DFT results

compound	symmetry	system	method	remark	a_iso(¹⁷O) [MHz]	anisotropic part b of the ¹⁷O hyperfine interaction (A∥ = a_iso + 2b) [MHz]	C_Q(¹⁷O) [MHz]	local spin population from Voronoi analysis [electrons]
monoclinic hafnium oxide	-	Ca_Hf-W_Hf pair, charge +1, spin 1/2, about C1 symmetry, nucleus: O with 3 Hf at 2.04 to 2.16 Å, 2.61 Å from the atom with the most spin	PBEsol on HSE06 geometries	this charge is never the stable one	-9.34	-21.4	-2.11	0.137
α-alumina	R-3c	Cl_O-O_i pair, charge 0, spin 1/2, about C1 symmetry, nucleus: O with 4 Al at 1.82 to 2.02 Å, 3.95 Å from the atom with the most spin	PBEsol on HSE06 geometries	this charge is never the stable one	-28.3	-7.52	1.96	0.044